Simulation summary

[r2SCAN] amorphous InGaZnO4 of low density (4.75 g/cm³), O atom (bonded to 1 In, 1 Ga and 1 Zn; 3.09 Å from the defect) at interstitial H (charge -1; as a hydroxyl; nearest metals Zn at 2.4 Å, In at 2.7 Å, Ga at 3.0 Å, Zn at 3.4 Å and Zn at 4.0 Å) (remark: such values missed their lab check; a learned potential made the glass; metals trap two of the electrons, and in HSE06 such forms are almost never as stable as charge +1; includes a lasting rearrangement of the glass; the sign means little, as η is near 1): C_Q(¹⁷O) = 5.53 MHz, EFG asymmetry parameter η = 0.90